Calculated properties

| crystal | symmetry | functional | remark | lowest optical phonon at the zone centre (negative if imaginary) [cm⁻¹] |
|---|---|---|---|---|
| BaTeCl6 | C2 | WC | doubtful | -28.37 |